Compound	Case	Functional	Remark	Result
splitting of chemisorbed Ni(C₂H₅)Cl into adsorbed Ni(C₂H₄)Cl and a hydrogen adatom on Al-terminated Ni₂Al₃(101̄1)	-	RPBE//rev-vdW-DF2	the barrier may be too low, as DFT didn't follow the whole path	activation energy from the adsorbed reactant 0.40 eV
sinoite (disilicon dinitride oxide)	substitutional vanadium on the silicon site, charge 0, spin 1/2, about C1 symmetry, nucleus: N with 2 Si at 1.71 to 1.72 Å and 1 V at 1.84 Å, 1.84 Å from the atom with the most spin	PBEsol on HSE06 geometries	the sign means little, as η is near 1	e²Qq/h (¹⁴N) 0.59 MHz
a single W adatom on two layers of pseudomorphic Ag on Mo(110)	-	RPBE	not checked against measurements; a lower site may have been missed; the adatom is metastable, as it's lower once it enters or rearranges the surface; it may sink or react before it hops; probably depends on the cell's size; the added element's arrangement is assumed	adatom migration barrier for hopping in the most favorable direction 0.150 eV; Ea for hopping along the second-fastest diffusion direction 0.150 eV
trimethylsilylated α-cristobalite SiO₂(101) (2.4 OSiMe3/nm², 2.4 OH/nm²)	N atom (in a molecule with no bond to the surface; bonded to 2 C and Hf; one of 4 alike) of intact adsorbed Hf(NEtMe)4, surface concentration Γ = 0.61 nm⁻²	HSE06 ΔSCF on r²SCAN+rVV10 geometries	not checked against measurements; one of several forms of this termination	change in N 1s binding energy from its value for N bonded to 2 C and one Hf in tetrakis(ethylmethylamido)hafnium(IV) vapour -0.67 eV